slab model of the orthorhombic Pca21 HfO2 (100) surface (free-standing, 6 cation layers), clean slab with relaxed in-plane lattice vectors, areas from the initial (as-cut) cell, polar axis along [001]
functional: HSE06 on r2SCAN+rVV10 geometries
remark: not checked against measurements; the film left that phase as it relaxed, and what it became depends on the search; the k-mesh can miss a band edge
E_vac − E_VBM averaged over both surfaces: 9.26 eV
electron affinity averaged over both surfaces: 3.41 eV
calculated bandgap energy (counting any surface states): 5.85 eV

CuAl2 (space group I4/mcm), chemical (antisite) disorder, long-range order parameter S = 0.51, with 1 fully ordered and 0 fully disordered
functional: DFT (PBEsol)
remark: the lattice partly rebuilt itself on relaxing; a cell changed shape, which a film might not allow
DOS at E_F: 0.32 states/(eV atom)
energy per atom relative to the perfect crystal: 0.112 eV per atom

GaF3(01-12) surface with one added formula unit of GaF3, reaction Ga* + 3 F* → GaF3(g) at the added Ga atom (originally bonded to 6 F), 2.01 nm² surface cell
functional: RPBE//r2SCAN+rVV10
remark: not checked against measurements
etch product desorption energy: 0.95 eV

amorphous indium gallium zinc oxide with an atomic ratio of In:Ga:Zn = 4:1:1, O atom (bonded to 2 In and 1 Zn; to 3 In and 1 Zn without the defect; 1.48 Å from the defect) at interstitial H (charge -1; as a hydroxyl; nearest metals In at 2.4 Å, Zn at 2.6 Å, In at 2.8 Å, In at 2.8 Å and In at 3.1 Å)
functional: r2SCAN meta-GGA
remark: such values missed their lab check; a learned potential made the glass; metals trap two of the electrons, and in HSE06 such forms are almost never as stable as charge +1; includes a lasting rearrangement of the glass
NQCC C_Q for ¹⁷O: 2.63 MHz
quadrupolar asymmetry parameter η_Q: 0.78

gas-phase reaction e + Fe(O2CH) → Fe⁺ + O2CH + 2e
functional: r2SCAN-D4//ωB97X-D3(BJ)
remark: not checked against measurements; a ground state's spin is unsure
minimum energy thermochemically required for the reaction at 0 K: 11.56 eV

bare GaAs (110) substrate, C atom (in C2H5; bonded to 2 H and C, and to Ga of the surface) of reacted ZnEt2 (split into C2H5Zn (on As) and C2H5 (on Ga)), 0.74 nm⁻² coverage
functional: r2SCAN ΔSCF on r2SCAN+rVV10 geometries
remark: its lab check passed, but had no case like this; other products may be lower
C 1s core-level binding energy (CLBE, from the surface's pre-adsorption vacuum level, aligned to one measured peak): 288.11 eV

gaseous InMe(NHMe)⁺, cation of: methyl(methylamido)indium
functional: ωB97M-V//ωB97X-D3(BJ)
multiplicity of the electronic ground state: 1

I–Cl bond cleavage on electron attachment to gas-phase ICl giving Cl⁻ and neutral I
functional: PBE0-D3(BJ)//ωB97X-D3(BJ)
remark: not checked against measurements
minimum energy thermochemically required for the reaction at 0 K: -1.39 eV

initially clean bixbyite In2O3(111) after adsorption of 0.6 HCl/nm², 1.78 nm² surface cell
functional: r2SCAN+rVV10
remark: from a provisional projection
mean ICOHP for H-O pairs where the added H binds to 1 O: -9.32 eV
ICOBI-derived mean bond order of H–O bonds formed by added H having 1 O in the first coordination shell: 0.82

ZrO2:Al (6.25 cat%) in the monoclinic P21/c phase with compensating V_O on 1.56% of sites, epitaxially strained to the (001) plane of the polar phase at +2% biaxial strain, in its own lowest-energy orientation, single Zr30Al2O63 SQS
functional: DFT (PBEsol)
remark: not checked against measurements
mean static dielectric constant at fixed strain: 19.8
ε_zz(0) at fixed strain, z along the film normal, long and twofold axes perpendicular to z: 22.4
direction-averaged optical permittivity: 5.15
lowest principal low-frequency permittivity at constant strain, electronic plus ionic: 16.9
middle principal static relative permittivity at fixed strain: 20.1
ε_max^S (static, largest principal value): 22.5

the reaction Mo(CH2CHCH2)Cp(CO)* → MoCp(CO)* + CH2CHCH2* on Mo(110)
functional: r2SCAN+rVV10//rev-vdW-DF2
remark: the same calculation in rev-vdW-DF2 missed its lab check
reaction barrier measured from the adsorbed reactant: 0.32 eV

ScPtSi (space group Pnma), relaxed using the r2SCAN functional, b the shortest axis and c the longest
functional: LAK
Sharvin conductance per unit area through the (001) plane: 0.269 ×10¹⁵ S/m²
Sharvin conductance per unit area through the (100) plane: 0.341 ×10¹⁵ S/m²
Sharvin conductance per unit area through the (010) plane: 0.601 ×10¹⁵ S/m²
Sharvin conductance per unit area through the (110) plane: 0.531 ×10¹⁵ S/m²
Sharvin conductance per unit area through the (101) plane: 0.318 ×10¹⁵ S/m²
Sharvin conductance per unit area through the (011) plane: 0.546 ×10¹⁵ S/m²

gaseous PCl2Br, name: bromodichlorophosphine
functional: binary-encounter-Bethe (BEB) theory on Hartree-Fock orbitals with an ωB97M-V threshold
remark: not checked against measurements
peak value of the total electron ionisation cross-section Q_ion: 12.8 Å²
electron impact energy at maximum σ_ion: 68 eV

dissociation of adsorbed NHN into adsorbed NH and N on Mo/N-terminated β-Mo2N(001)
functional: r2SCAN+rVV10//rev-vdW-DF2
remark: the same calculation in rev-vdW-DF2 missed its lab check
reaction barrier measured from the adsorbed reactant: 1.09 eV

Zn + Pb system (two neutral atoms in free space), lowest state found, φ defined by V(r) = (Z_1Z_2e²/4πε_0r)φ(r)
functional: scalar-relativistic r2SCAN
remark: not checked against measurements
Coulomb screening function at an internuclear distance of 0.35 Å: 0.0847
Coulomb screening function at an internuclear distance of 0.4 Å: 0.0665
Coulomb screening function at an internuclear distance of 0.45 Å: 0.0530
Coulomb screening function at an internuclear distance of 0.5 Å: 0.0422
Coulomb screening function at an internuclear distance of 0.6 Å: 0.0267
Coulomb screening function at an internuclear distance of 0.7 Å: 0.0175

Si (space group Fd-3m), Si vacancy at the Lomer edge dislocation, Burgers vector 1/2⟨110⟩, line along ⟨110⟩, glide plane (001), core structure: 5/7 ring, one defect per 15.4 Å of line
functional: r2SCAN meta-GGA
remark: this method missed its lab check; the crystal between the cell's cores is strongly sheared
segregation energy to the dislocation with E_F at VBM + 0.21 eV, sign chosen so that positive means attraction: 2.09 eV
segregation energy to the dislocation with E_F at VBM + 0.54 eV, sign chosen so that positive means attraction: 2.09 eV

a-InGaZnO4 obtained at a quenching rate of 3 K ps⁻¹, O atom (bonded to 2 Ga and 1 Zn; 3.10 Å from the defect) at interstitial H (charge +1; as a hydroxyl; nearest metals Ga at 2.3 Å, Zn at 2.4 Å, Zn at 2.5 Å, Ga at 2.6 Å and Zn at 3.2 Å)
functional: LAK on r2SCAN geometries
remark: such values missed their lab check; a learned potential made the glass
NQCC C_Q for ¹⁷O: 4.39 MHz

amorphous Al2O3 with 7.2 OH per nm², reaction O-H* + WOCl4 → O-WOCl3* + HCl, 1.11 nm² cell, gas at 10 Pa
functional: transition-state theory on ωB97M-V//r2SCAN+rVV10
remark: r2SCAN+rVV10 missed its lab check on sticking probabilities; a higher saddle may lie on the way; includes a surface proton's move; one patch of a glass that a learned potential made; other bonds change too; the slab has a lower form
log₁₀ of the net reaction rate per surface site (s⁻¹) at 150 °C, side reactions ignored: 4.1
log₁₀ of the net reaction rate per surface site (s⁻¹) at 250 °C, side reactions ignored: 4.1
log₁₀ of the net reaction rate per surface site (s⁻¹) at 350 °C, side reactions ignored: 4.1
log₁₀ of the net reaction rate per surface site (s⁻¹) at 450 °C, side reactions ignored: 4.0

CO adsorbed on the W(110)(2×1)-O surface with O in threefold hollows at 1/2 ML, adsorbed without dissociation, 0.88/nm²
functional: RPBE
length of the shortest adsorbate-to-surface C-W bond: 2.04 angstrom

δ-ZnCl2(100) surface, ligand transfer Cl* + H(Me2amd) → Me2amd* + HCl (Me2amd = N,N'-dimethylacetamidinate), which hands Me2amd to a top Zn atom (originally bonded to 4 Cl), 1.82 nm² surface cell
functional: ωB97M-V//r2SCAN+rVV10
remark: not checked against measurements; other bonds change too; the product has a lower form
reaction energy at infinite separation of both reactants and products: 1.65 eV

electron-induced fragmentation of gas-phase CaI into I⁺, a neutral calcium atom and 2 outgoing electrons
functional: CCSD(T)//ωB97X-D3(BJ)
remark: not checked against measurements
minimum energy thermochemically required for the reaction at 0 K: 12.92 eV

interstitial H in a non-crystalline In-Ga-Zn mixed oxide (In:Ga:Zn = 3:1:2 by moles of metal), N = 168 atoms, sample 3, E_F − E_CBM = 0, with respect to ½H2
functional: HISS
remark: a learned potential made the glass; not checked against measurements
lowest defect formation energy over all sites, charge state +1: -1.02 eV
formation energy at the most stable site in charge state -1 (hydride only at charge -1): 0.45 eV
formation energy E_f at the most favorable site for OH with two neighboring trapped electrons at charge -1: 0.50 eV

dissociation step *CCHCHC(C)C → *CCHCHCC + *C on the (10-15) facet of Ru
functional: harmonic transition-state theory on rev-vdW-DF2
remark: this method missed its lab check on barriers
log10(k_1/s⁻¹), forward step, T = 200 °C: 1.9
log10(k_1/s⁻¹), forward step, T = 300 °C: 3.9
log10(k_1/s⁻¹), forward step, T = 400 °C: 5.4
300 °C reverse rate constant per site at unit coverages, log10(k/s⁻¹): -5.1

star-C4 adsorbed on Si-terminated IrSi(011) (axes b < a < c), star-C4: three bare carbon atoms around a fourth
functional: rev-vdW-DF2
d(C_ads–Si_surf), shortest: 1.86 angstrom
d(C_ads–Ir_surf), shortest: 1.97 angstrom
longest C–C bond in the adsorbed species: 1.48 angstrom

Cu (space group Fm-3m), substitutional Mo-S pair (both on Cu sites), supercell of 108 sites, pair distance 4.53 Å, ideal sites 4.37 Å apart, 2 shared host neighbours
functional: RPBE on rescaled r2SCAN geometries
remark: the same calculation in r2SCAN missed its lab check on indium's pairs in Cu and Ag; the interaction reaches far, so further shells and periodic images may matter
pair binding energy (positive when binding is favorable): 0.103 eV

Zr2Ni2In (space group P4/mbm), after r2SCAN structural relaxation
functional: r2SCAN + spin-orbit coupling + Boltzmann transport with a constant mean free path
remark: not checked against measurements
three-axis-averaged transverse orbital Δρ/ρ(0) at Bℓ = 100 T nm (ℓ the mean free path): 2.3 %
three-axis-averaged transverse orbital Δρ/ρ(0) at Bℓ = 1000 T nm (ℓ the mean free path): 47 %
longitudinal Lorentz-force magnetoresistance Δρ/ρ_0 (three-axis mean, B × mean free path = 100 T nm): 0.76 %
longitudinal Lorentz-force magnetoresistance Δρ/ρ_0 (three-axis mean, B × mean free path = 1000 T nm): 16 %

WS2, struck S lattice atom, 2H polytype, bonded to 3 W, 150-atom cell at 0 K, at r2SCAN+rVV10's lattice, kicked about 3° off the line of one of its bonds, towards that neighbour, 3° from pointing at a bonded neighbour, 47° from the c axis, on a line that passes 0.1 Å from the W atom 2.4 Å ahead, one trajectory after a recoil of 17.2 eV
functional: RPBE on r2SCAN geometries
remark: not checked against measurements
E_stored (relaxed defect configuration): 6.42 eV

gaseous IrMeF3, name: trifluoro(methyl)iridium
functional: B2GP-PLYP-D3(BJ)//ωB97X-D3(BJ)
remark: not checked against measurements; a ground state's spin is unsure; spin-contaminated
vertical ionisation energy (VIE): 11.14 eV

one In atom on free-standing monolayer h-BN with a four-atom hole (one B and its three neighbours)
functional: RPBE on r2SCAN+rVV10 geometries
remark: not checked against measurements
barrier to cross the sheet from its landing position: 3.31 eV

clean (100) surface of TiN, reaction Mo(C6H6)2 → C12H11Mo* + H* (by C-H scission, on the surface's metal atoms) at a full inhibitor layer of bis(dimethylamino)dimethylsilane (bound by SiMe2(NMe2)2 → SiC4H12N* + C2H6N*; 1.1 per nm²), A = 1.78 nm², P = 10 Pa
functional: transition-state theory on optB88-vdW//r2SCAN+rVV10
remark: not checked against measurements; from a constrained structure, not a true saddle; with estimated vibrations
log10(k_−1/s⁻¹) for the reverse step at 250 °C: 10.1

rutile-phase TiO2 containing 2 Bi in place of Ti and 1 vacant O site per 8 formula units, lowest in energy of the arrangements tried, relaxed to σ_ij = 0, Cm space group, indexed on the ideal rutile cell with a ≤ b
functional: PBEsol on r2SCAN+rVV10 geometries
remark: this method missed its lab check
optical dielectric constant along the a axis: 6.13
high-frequency relative permittivity ε_∞ in the b direction: 6.13
high-frequency dielectric constant along c: 7.26

NiAl (space group Pm-3m), vacancy-assisted Au migration, Al-site species + V_Al pair, chemical-potential range cut off by elemental precipitation or spontaneous vacancies, stability against other compounds not imposed
functional: optB86b-vdW on r2SCAN geometries
remark: the same calculation in r2SCAN missed its lab check; diffusion in real samples may be far faster
Ni-rich activation energy for diffusion via equilibrium vacancies: 2.92 eV
Al-rich activation energy for diffusion via equilibrium vacancies: 3.98 eV